At the PBEsol level, a neutral vanadium vacancy (Vac(V)) in α-vanadium pentoxide (supercell size: 28 atoms) shows a total magnetization of the cell of 1 Bohr magnetons and a maximum site-projected spin moment of 0.333 Bohr magnetons.
According to PBEsol, a neutral Hf vacancy (VHf) (site 1 of 2) in ordered Hf0.75Zr0.25O2 in Pmm2, no. 25 (supercell size: 24 atoms) (remark: doubtful) has a total magnetization of the cell of 1.914 Bohr magnetons and a maximum site-projected spin moment of 0.420 Bohr magnetons.
At the LDA level, P substituting for S (site 2 of 2) in Zn2SSe in I-42m (12.5% P) (remark: doubtful) shows a total magnetization of the cell of 0.320 Bohr magnetons and a maximum site-projected spin moment of 0.131 Bohr magnetons.
At the PBE level, a neutral Li vacancy in LiGaSe2 in R3m (28-atom cell) shows a total magnetization of the cell of 0.973 Bohr magnetons and a maximum site-projected spin moment of 0.110 Bohr magnetons.
At the HSEsol level, As substituting for Se (site 3 of 3) in W2Se3Te in P3m1 (16.7% As) (remark: doubtful) shows a total magnetization of the cell of 0.040 Bohr magnetons and a maximum site-projected spin moment of 0.032 Bohr magnetons.
At the PBE+D4 level, a neutral Al vacancy (VAl) (site 1 of 3) in ordered Ga0.5Al0.5N in P3m1, no. 156 (supercell size: 48 atoms) (remark: doubtful: the moment doesn't fit the electron count, so bands are partly filled on this k-mesh) shows a total magnetization of the cell of 2.788 Bohr magnetons and a maximum site-projected spin moment of 0.437 Bohr magnetons.
At the r2SCAN level, Sb replacing Ge (SbGe) (site 1 of 3) in ordered Ge1.5Si1.5N4 in Cc, no. 9 (site fraction 1/6) shows a total magnetization of the cell of 1 Bohr magnetons and a maximum site-projected spin moment of 0.149 Bohr magnetons.
According to PBEsol, a neutral Ga vacancy (VGa) in ordered Ga0.5Al1.5O3 in R3, no. 146 (supercell size: 40 atoms) has a total magnetization of the cell of 3 Bohr magnetons and a maximum site-projected spin moment of 0.455 Bohr magnetons.